DFT results

[PBE (216 sites) and PyCCE] NV⁻ in 3C-SiC with back Sn at (0, 0, +1)% strain, 0.8% ¹³C and 7% ²⁹Si: Fermi contact interaction for carbon-13 at C1 = 74.3 MHz, expected number of nuclear memories per defect = 0.787, Ramsey dephasing time = 0.454 µs, Hahn-echo T2 = 1.10 ms